{"compound": "tetragonal Hf₃Co₂Ir", "space_group": "#123", "method": "r2SCAN", "avg. Bader vol. (Hf) [Å3]": 13.6, "avg. Bader vol. (Co) [Å3]": 17.7, "avg. Bader vol. (Ir) [Å3]": 22.7}